DFT results

formula; space group; functional; calculated band gap [eV]; experimental value
C6H10Cl4N4Pd; P-1; mTASK; 2.6; -
hcp Al; P6₃/mmc; HSE; 0.0; Al (Fm-3m): band gap 0 eV (a metal, no gap)